compound  case  functional  remark  shift of the vacuum level from the unmodified surface (against the potential deep in the slab) [eV]
F-modified GaN(0001) surface (3 F per 4 top Ga) after exchanging 1.9 N per nm² for 3 F each  1.05 nm² supercell  HSE06//r2SCAN+rVV10  the polar slab has an unscreened field  -0.17